When a neutral Bi vacancy in Sc2Cu2Bi (P4/mbm) (30-atom cell, from the pure elements) is calculated with vdW-DF-cx (remark: doubtful: it includes the strain energy of another functional's geometry), the ΔEf is 2.91 eV.